{"formula": "Pr2Zn6Ge3", "sg": "P-62m", "xc": "DFT (PBE)", "remark": "4f moments left out", "net magnetic moment μ [μB per atom]": 0.00}
{"formula": "Y2Fe9Al8", "sg": "R-3m", "xc": "r2SCAN meta-GGA", "net magnetic moment μ [μB per atom]": 1.02}
{"formula": "Zr3Co", "sg": "Pnma", "xc": "DFT (PBEsol)", "net magnetic moment μ [μB per atom]": 0.00}
{"formula": "ThPa3Sb5", "sg": "P63/mcm", "xc": "r²SCAN+rVV10", "net magnetic moment μ [μB per atom]": 0.52}
{"formula": "Ir3TeBr7", "sg": "P3m1", "xc": "r²SCAN+rVV10", "net magnetic moment μ [μB per atom]": 0.00}
{"formula": "Sn5Sb2Te8", "sg": "R-3m", "xc": "r²SCAN+rVV10", "net magnetic moment μ [μB per atom]": 0.00}
{"formula": "BaPb2I6", "sg": "R-3", "xc": "vdW-DF-cx", "net magnetic moment μ [μB per atom]": 0.00}
{"formula": "Au3Tl2In", "sg": "P63/mmc", "xc": "r2SCAN meta-GGA", "net magnetic moment μ [μB per atom]": 0.00}